First-principles data

tetragonal LaRu2GeSi (I4mm), neutral Ge-on-Si antisite, supercell size: 25 atoms, reference: pure elements by PET-MAD-S 1.6 (machine-learned potential) -> formation energy 0.51 eV
cubic Rb2NaAsF6 (Fm-3m), neutral vacant As site, supercell size: 40 atoms, reference: pure elements by PBEsol (remark: doubtful) -> formation energy 4.72 eV
orthorhombic Mo3VS4Te4 (Imm2), neutral vacant Te site (next to 1 Mo and 2 V), supercell size: 24 atoms, reference: pure elements by HSE06 (remark: doubtful: it includes the strain energy of another functional's geometry) -> formation energy 1.31 eV
Mg2CdZn3S6 (Cm), neutral S vacancy (next to 4 Zn), 24-atom cell, from the pure elements by PBEsol+D3 (remark: doubtful: it includes the strain energy of another functional's geometry) -> formation energy 4.37 eV
monoclinic AgAu3Sn (C2/c), neutral Au-on-Sn antisite, supercell size: 30 atoms, reference: pure elements by PET-OMAD-S (machine-learned potential) -> formation energy 0.32 eV
tetragonal AgAlSe2 (P-4m2), neutral vacant Se site, supercell size: 32 atoms, reference: pure elements by r2SCAN+D3(BJ)-ATM -> formation energy 2.60 eV
Ba8IrO2 (P-1), neutral O interstitial, 33-atom cell, from the pure elements by HSE06 (remark: doubtful: it includes the strain energy of another functional's geometry) -> formation energy -4.60 eV
monoclinic Cd4HgS4Se (Cm), neutral vacant S site (site 2 of 4), supercell size: 30 atoms, reference: pure elements by r2SCAN -> formation energy 3.09 eV
CdMn2Br6, neutral vacant Cd site in a sheet, supercell size: 36 atoms, reference: pure elements by HSE06 (remark: doubtful: it includes the strain energy of another functional's geometry) -> formation energy 4.81 eV
trigonal Y6GaSb2 (P31m), neutral vacant Sb site, supercell size: 27 atoms, reference: pure elements by SevenNet-0 (machine-learned potential) -> formation energy 3.15 eV
Mg3ScPt12 (P4/mmm), neutral Pt vacancy (site 3 of 5), 32-atom cell, from the pure elements by PBEsol -> formation energy 2.07 eV
alpha-MoB2 (P6/mmm), neutral Mo vacancy, 24-atom cell, Mo-rich by PET-OMAD-S (machine-learned potential) -> formation energy 0.15 eV
LaZnAl (C2/m), neutral C interstitial, 24-atom cell, from the pure elements by r2SCAN -> formation energy 0.89 eV
tetragonal Rh9Co2Zn (P4/mmm), neutral vacant Rh site (site 1 of 4), supercell size: 48 atoms, reference: pure elements by SevenNet-0 (machine-learned potential) -> formation energy 1.27 eV
monoclinic ZrTiGe4O12 (C2), neutral interstitial Li atom, supercell size: 36 atoms, reference: pure elements by r2SCAN -> formation energy -1.73 eV
BaTeSe2 (C2/c), neutral Te-on-Se antisite, 32-atom cell, from the pure elements by r2SCAN -> formation energy 0.42 eV